{"compound": "one excess La atom in hydrogenated a-SiN at 20 at.% H", "system": "charge state +1, averaged over cells", "method": "r²SCAN", "remark": "not checked against measurements; the glass is a bond-switching model; a lower path may be missing; the guest binds to a flaw of the glass in some cells", "migration energy barrier to a distance of 10 Å, referenced to the lowest site [eV]": 4.57}
{"compound": "Hf_i in amorphous Si₃N₄", "system": "charge state 0, averaged over cells", "method": "HSE06 on r2SCAN geometries", "remark": "not checked against measurements; a learned potential made the glass; the guest binds to a flaw of the glass in some cells; a lower path may be missing", "migration energy barrier to a distance of 10 Å, referenced to the lowest site [eV]": 5.81}
{"compound": "Ru_i in amorphous CaMgSi₂O₆", "system": "charge state 0, averaged over cells", "method": "r²SCAN", "remark": "not checked against measurements; a learned potential made the glass", "migration energy barrier to a distance of 10 Å, referenced to the lowest site [eV]": 2.50}
{"compound": "Rh_i in amorphous In₂O₃", "system": "charge state +3, averaged over cells", "method": "DD-PBE0 on r2SCAN geometries", "remark": "not checked against measurements; a learned potential made the glass; charge or spin leaves the guest in some cells; an electronic state is unsure; a lower path may be missing", "migration energy barrier to a distance of 10 Å, referenced to the lowest site [eV]": 3.89}
{"compound": "Co_i in amorphous MgSiO₃", "system": "charge state 0, averaged over cells", "method": "DD-PBE0 on r2SCAN geometries", "remark": "not checked against measurements; a learned potential made the glass; an electronic state is unsure", "migration energy barrier to a distance of 10 Å, referenced to the lowest site [eV]": 1.78}
{"compound": "Ni_i in amorphous AlN", "system": "charge state +1, averaged over cells", "method": "r2SCAN+rVV10 on r2SCAN geometries", "remark": "not checked against measurements; a learned potential made the glass; a lower path may be missing", "migration energy barrier to a distance of 10 Å, referenced to the lowest site [eV]": 2.54}
{"compound": "an extra Co atom in amorphous Y2Si2O7", "system": "charge +2, mean over cells", "method": "PBEsol on r2SCAN geometries", "remark": "not checked against measurements; a learned potential made the glass; a lower path may be missing", "migration energy barrier to a distance of 10 Å, referenced to the lowest site [eV]": 2.42}
{"compound": "an extra Li atom in amorphous TeO2", "system": "charge +1, mean over cells", "method": "r2SCAN+rVV10 on r2SCAN geometries", "remark": "not checked against measurements; a learned potential made the glass", "migration energy barrier to a distance of 10 Å, referenced to the lowest site [eV]": 1.01}
{"compound": "Co_i in amorphous Al₃O₃N", "system": "charge state 0, averaged over cells", "method": "PBEsol on r2SCAN geometries", "remark": "not checked against measurements; a learned potential made the glass; a lower path may be missing; charge or spin leaves the guest in some cells", "migration energy barrier to a distance of 10 Å, referenced to the lowest site [eV]": 2.01}
{"compound": "interstitial Sr solute atom in amorphous Si:H with c_H = 10 at.%", "system": "charge state +2, averaged over cells", "method": "PBEsol on r2SCAN geometries", "remark": "not checked against measurements; a learned potential made the glass; a lower path may be missing; a saddle is unconfirmed", "migration energy barrier to a distance of 10 Å, referenced to the lowest site [eV]": 2.57}
{"compound": "one excess Au atom in hydrogenated a-SiN at 20 at.% H", "system": "charge state +1, averaged over cells", "method": "r2SCAN+rVV10 on r2SCAN geometries", "remark": "not checked against measurements; the glass is a bond-switching model; the guest binds to a flaw of the glass in some cells", "migration energy barrier to a distance of 10 Å, referenced to the lowest site [eV]": 2.26}
{"compound": "Ag_i in amorphous Al₃O₃N", "system": "charge state +1, averaged over cells", "method": "r2SCAN+rVV10 on r2SCAN geometries", "remark": "not checked against measurements; a learned potential made the glass; a lower path may be missing", "migration energy barrier to a distance of 10 Å, referenced to the lowest site [eV]": 2.51}
{"compound": "extra Co atom in phosphosilicate glass with one P to eight Si", "system": "charge state +1, averaged over cells", "method": "r2SCAN+rVV10 on r2SCAN geometries", "remark": "not checked against measurements; the glass is a bond-switching model", "migration energy barrier to a distance of 10 Å, referenced to the lowest site [eV]": 1.05}
{"compound": "Rh_i in amorphous Nb₂O₅", "system": "charge state 0, averaged over cells", "method": "HSE06 on r2SCAN geometries", "remark": "not checked against measurements; a learned potential made the glass", "migration energy barrier to a distance of 10 Å, referenced to the lowest site [eV]": 1.28}
{"compound": "Ir_i in amorphous Na₂Si₂O₅", "system": "charge state 0, averaged over cells", "method": "HSE06 on r2SCAN geometries", "remark": "not checked against measurements; a learned potential made the glass", "migration energy barrier to a distance of 10 Å, referenced to the lowest site [eV]": 2.55}